Compound	Space group	Method	Remark	Enthalpy of formation [eV/atom]
cation-ordered rock-salt NbLi3O4	-	PBEsol	-	-2.52
monoclinic PdZr2Se6	C2/m	r2SCAN	-	-1.02
trigonal CrNbTaBa3O9	P3m1	OFR2	doubtful: it includes the strain energy of another functional's geometry	-2.96
monoclinic Cu3Ni2RhCo	P21/m	PBEsol	-	0.05
cubic Zn3BeS4	P-43m	HSE06	-	-1.01
Zr4Zn2ON	Amm2	optPBE-vdW	-	-1.29
V2IrTe6	C2/m	r2SCAN	-	-0.37
orthorhombic Sn3ZrO8	Immm	r2SCAN+rVV10	doubtful: it includes the strain energy of another functional's geometry	-2.45